Calculated properties

* KHoMo2O8 in Pbcn: r²SCAN bulk-to-shear modulus ratio 1.98, P-wave velocity VP 3.60 km/s, transverse wave speed cT 1.98 km/s, average speed of sound 2.21 km/s, Debye temperature θD 264 K, lower limit of lattice thermal conductivity 0.68 W m⁻¹ K⁻¹
* ZrFe4Sb in F-43m: r²SCAN (remark: metallic, and in good metals electrons carry most of the heat) bulk-to-shear modulus ratio 2.08, P-wave velocity VP 5.53 km/s, transverse wave speed cT 2.99 km/s, average speed of sound 3.34 km/s, Debye temperature θD 405 K, lower limit of lattice thermal conductivity 1.1 W m⁻¹ K⁻¹
* Co7La3B2 in C2/m: r²SCAN (remark: metallic, and in good metals electrons carry most of the heat) bulk-to-shear modulus ratio 2.44, P-wave velocity VP 4.42 km/s, transverse wave speed cT 2.27 km/s, average speed of sound 2.55 km/s, Debye temperature θD 313 K, lower limit of lattice thermal conductivity 0.85 W m⁻¹ K⁻¹
* WBa3O5Cl2 in Cmcm: r²SCAN bulk-to-shear modulus ratio 2.82, P-wave velocity VP 3.60 km/s, transverse wave speed cT 1.77 km/s, average speed of sound 1.98 km/s, Debye temperature θD 214 K, lower limit of lattice thermal conductivity 0.52 W m⁻¹ K⁻¹
* AgCuMgSc in F-43m: r²SCAN (remark: metallic, and in good metals electrons carry most of the heat) bulk-to-shear modulus ratio 2.36, P-wave velocity VP 4.80 km/s, transverse wave speed cT 2.50 km/s, average speed of sound 2.79 km/s, Debye temperature θD 320 K, lower limit of lattice thermal conductivity 0.81 W m⁻¹ K⁻¹
* ZnPdTi in P-3m1: r²SCAN (remark: metallic, and in good metals electrons carry most of the heat) bulk-to-shear modulus ratio 3.44, P-wave velocity VP 5.04 km/s, transverse wave speed cT 2.31 km/s, average speed of sound 2.60 km/s, Debye temperature θD 314 K, lower limit of lattice thermal conductivity 0.88 W m⁻¹ K⁻¹
* NaNi(SO4)F·2H2O in P21/m: r²SCAN+U bulk-to-shear modulus ratio 2.03, P-wave velocity VP 5.37 km/s, transverse wave speed cT 2.93 km/s, average speed of sound 3.27 km/s, Debye temperature θD 459 K, lower limit of lattice thermal conductivity 1.4 W m⁻¹ K⁻¹
* In4Sb3P in Pmm2: r²SCAN+rVV10 bulk-to-shear modulus ratio 2.06, P-wave velocity VP 3.88 km/s, transverse wave speed cT 2.10 km/s, average speed of sound 2.35 km/s, Debye temperature θD 220 K, lower limit of lattice thermal conductivity 0.44 W m⁻¹ K⁻¹